Computed values

Task: estimate the DFT (r2SCAN) result for orthorhombic YNi$_{4}$Si (space group Cmmm).
Answer: unscreened free-carrier plasma energy ħω_p 4.40 eV, minimum Drude plasma frequency over polarization directions 3.84 eV, lowest plasmon frequency 16.47 eV, localised surface plasmon Q factor (−ε$_{1}$/ε$_{2}$) for 633 nm light 0.44, solar absorptance at zero transmittance 34 % and T$_{lum}$ (film thickness 10 nm) 28 %

Task: estimate the DFT (r2SCAN) result for Fe2Sb3Se (space group Pm).
Answer: Drude plasma frequency 2.53 eV, √⟨v_F²⟩ 3.69 ×10⁵ m/s, figure of merit ρ$_{0λ}$ 30.7 ×10⁻¹⁶ Ω m², minimum plasma energy ħω_p 1.71 eV, ω$_{p}$,max 3.66 eV and product of bulk resistivity and mean free path (ρ$_{0λ}$) along the optimal axis 15.8 ×10⁻¹⁶ Ω m²

Q: What does DFT (r2SCAN) give for Ti6InGa2 (space group P42/mnm)?
A: The number of 4s electrons per gallium atom in filled states is 1.2, the centre of gravity of the occupied Ga 4s states with respect to the Fermi energy is -6.78 eV, the number of 4p electrons per gallium atom in filled states is 2.6 and the centre of gravity of the occupied Ga 4p states with respect to the Fermi energy is -2.69 eV.

Q: What does DFT (r2SCAN) give for Sr3BiGaO6 (space group P21/c)?
A: The electron density-of-states effective mass is 3.6 mₑ, the conduction-band effective DOS at 300 K is 1.7e+20 cm^-3, the spacing of the two lowest CBs is 0.00 eV, the m$_{h}$* is 1.5 mₑ, the m$_{h}$* (DOS) is 2.3 mₑ and the valence-band effective DOS at 300 K is 8.5e+19 cm^-3.

Task: estimate the r2SCAN+rVV10 result for GaCrSe3 (space group P21/m).
Answer: effective mass of electrons 1.90 mₑ

Task: estimate the DFT (r2SCAN) result for triclinic FeCo$_{5}$ (space group P$\bar{1}$).
Answer: nearest-neighbour Co–Co distance 2.42 Å and Fe–Co nearest-neighbor distance 2.42 Å

Task: estimate the r2SCAN+rVV10 result for monoclinic CsBaSbSe$_{4}$ (space group P2$_{1}$/m).
Answer: average QTAIM charge of Cs 0.82 e, average QTAIM charge of Ba 1.48 e, average QTAIM charge of Sb 1.17 e and average QTAIM charge of Se -0.87 e

Task: estimate the r2SCAN+U result for Lu3Ni5O12 (space group Ia-3d).
Answer: bandgap pressure coefficient α$_{P}$ 1.6 meV/GPa, theoretical band-gap deformation potential dE_g/d ln V -0.27 eV, theoretical slope of the minimum direct gap vs. ln(V/V$_{0}$) -0.62 eV, logarithmic volume derivative of the magnetic moment 0.51 and B 174 GPa

Task: estimate the DFT (r2SCAN) result for orthorhombic Sc$_{3}$Au$_{4}$Si$_{4}$ (space group Immm).
Answer: Sc 3d PDOS at E$_{F}$ (states/eV/Sc atom) 0.46, Au 5d PDOS at E$_{F}$ (states/eV/Au atom) 0.064 and Si 3p PDOS at E$_{F}$ (states/eV/Si atom) 0.13

Q: What does r2SCAN+rVV10 give for monoclinic RbSbSiS$_{4}$ (space group P2$_{1}$/m)?
A: The formation enthalpy is -0.9 eV/atom.

Task: estimate the r2SCAN+U result for rhombohedral RaPuCl$_{6}$ (space group R$\bar{3}$).
Answer: cell volume per atom 34 A^3/atom

Q: What does DFT (r2SCAN) give for Mn2CoAl3 (space group P4/mmm)?
A: The elastic constant C$_{11}$ is 219 GPa, the elastic constant C$_{12}$ is 24.6 GPa, the elastic constant C$_{13}$ is 68.5 GPa, the elastic constant C$_{33}$ is 148 GPa, the elastic constant C$_{44}$ is 130 GPa and the elastic constant C$_{66}$ is 110 GPa.